Computed values

crystal & functional & remark & nearest surface Si distance from adsorbate Rh [Å] & nearest-neighbor distance from adsorbate Rh to surface Rh [Å] & nearest surface Rh distance from adsorbate Cl [Å] & intramolecular Rh–C bond length of the adsorbed species [Å] & intramolecular C–O bond length of the adsorbed species [Å] & intramolecular Rh–Cl bond length of the adsorbed species [Å] \\
\hline
RhCl(CO) adsorbed on Si-terminated MnP-type RhSi(011) (axes b < a < c) & rev-vdW-DF2 & some starts fell apart, so it may be short-lived & 2.27 & 2.69 & 2.66 & 1.87 & 1.16 & 2.38 \\